Simulation summary

Task: estimate the rev-vdW-DF2 with spin-orbit coupling result for a 5-layer stack of WSe2 in AbA BcB AbA BcB CaC stacking (sites lettered from the bottom, anions in capitals) (remark: not checked against measurements).
Answer: site-averaged electrostatic potential difference φ_2 − φ_1 (layers indexed bottom to top) -40.2 mV, site-averaged electrostatic potential difference φ_3 − φ_2 (layers indexed bottom to top) 49.2 mV, site-averaged electrostatic potential difference φ_4 − φ_3 (layers indexed bottom to top) -51.4 mV and site-averaged electrostatic potential difference φ_5 − φ_4 (layers indexed bottom to top) -61.3 mV